| Formula | Space group | System | Theory | Work function [eV] |
|---|---|---|---|---|
| BaRuIrAs2 | I-4m2 | (001) surface | r²SCAN | 1.6 |